Simulation summary

r2SCAN predicts that barium-site cerium (Ce_Ba) in SrSi2-type barium disilicide (1 of 8 replaced) (remark: doubtful: the moment doesn't fit the electron count, so bands are partly filled on this k-mesh) has a net spin moment of the cell of 1.333 μB and a largest spin moment on one atom of 1.105 μB.